Within r²SCAN+rVV10, a Tl (0001) coating on CrB-type YSi (010) is found to have an ideal work of separation of 1.30 J/m², an adhesion work (no more than twice the surface energy of the metal) of 0.94 J/m², a contact angle θ of 0 degrees and an interfacial separation of 2.62 Å. Within r²SCAN with HSE06 band edges, YRh deposited on diamond (001) (remark: this method failed its lab check) is found to have an n-type SBH of 4.59 eV and a p-type SBH of 0.71 eV. Within r²SCAN+rVV10, a Sb (0001) coating on B-terminated aluminium diboride-type ScB₂ (0001) is found to have an ideal work of separation of 1.53 J/m², a contact angle θ of 0 degrees and an interfacial separation of 2.05 Å. Within DFT-HSE06, phosphorus replacing silicon at the interface between ZrSi₂(010) and Si(001) (2D concentration of 1.69×10¹⁴ atoms per cm²) (remark: an idealized interface; the same calculation in r2SCAN failed its lab check) is found to have an electron injection barrier at the contact of 0.33 eV and a Φ_Bp of 0.82 eV. NbNi₃ deposited on AlN (10-10) was studied in r²SCAN with HSE06 band edges (remark: this method failed its lab check), where its n-type SBH equals 2.88 eV and its p-type SBH equals 2.73 eV. CoGe (001) on hexagonal CdS (10-10) was studied in r²SCAN+rVV10 with HSE06 band edges (remark: this method failed a lab check: a barrier's change between two metals on one substrate), where its n-type SBH equals 0.46 eV and its p-type SBH equals 1.73 eV. Within r²SCAN+rVV10, the TaN (10-11) (P-62m)/BaSrTi₂O₆ (100) [perovskite (110)] interface (remark: this method failed a lab check: work of separation) is found to have an ideal work of separation of 2.22 J/m². Pm-3m KZnF3(110) on Pnma LaInO3(100) was studied in r²SCAN+rVV10 with HSE06 band edges, where its VBM of KZnF₃ relative to LaInO₃ equals -1.70 eV and its CBM of KZnF₃ relative to LaInO₃ equals 0.33 eV. Within r²SCAN+rVV10, Zr(0001) on Si2N2O(010) (sinoite structure) is found to have an interfacial separation of 1.58 Å. PtCoO₂ deposited on AlGaN₂ (000-1) was studied in r²SCAN with HSE06 band edges (remark: this method failed its lab check), where its n-type SBH equals 0.75 eV and its p-type SBH equals 3.44 eV. the Td-WTe₂–single-layer PtTe₂ interface was studied in r²SCAN+rVV10 with HSE06 band edges (remark: this method failed a lab check: a barrier's change between two contacts, against spectra), where its n-type SBH equals 0.857 eV and its p-type SBH equals -0.206 eV. Within r²SCAN+rVV10, an Ir (001) coating on ThH2-type Pt₂Si (112) is found to have an ideal work of separation of 4.28 J/m², an adhesion work (no more than twice the surface energy of the metal) of 4.28 J/m², a contact angle θ of 78 degrees and an interfacial separation of 2.10 Å.